Simulation summary

[ωB97M-V/SMD//B3LYP-D4] the first transition state in the aqueous cleavage of the Ge-H bond of GeH2(GeH3)-H (a cluster model of germanium) by NH2O⁻, 3 further explicit waters, etchant at 1 mol/L, associative path; at this point: Ge-O forms and H transfer: Ge-H Wiberg bond order (bond to the leaving group) = 0.89, intrinsic atomic orbital charge on the central Ge = 0.48 e, intrinsic atomic orbital charge on the leaving H = -0.14 e, Ge-O Wiberg bond order (forming bond) = 0.35
[ωB97M-V/SMD//B3LYP-D4] transition state in the aqueous oxidation of the Ge-H bond of GeH(SiH3)2-H (a cluster model of SiGe) by H2O2 with F⁻, 3 further explicit waters, etchant at 1 mol/L, its parts already together, one-step oxidation; at this point: Ge-O forms, H-O forms, Ge-H breaks, O-O breaks and H transfer (remark: probably too high, as this functional overestimates saddles with a long O-O bond): Ge-H Wiberg bond order (bond to the leaving group) = 0.60, intrinsic atomic orbital charge on the central Ge = 0.11 e, intrinsic atomic orbital charge on the leaving H = 0.06 e, Ge-O Wiberg bond order (forming bond) = 0.14